Simulation summary

DFT-PBE gives a 2D form of GeS (+0.5% biaxial strain in its plane) (remark: doubtful: it relaxed to a cell whose proportions differ from the given one's by over 8%) a lowest q = 0 optical phonon frequency ν_opt (minus sign if imaginary) of 88.07 cm-1. DFT-HSE06 gives a 2D form of ordered WS1.5Se0.5 (-1% biaxial strain in its plane) a theoretical VBM–CBM gap of 2.39 eV.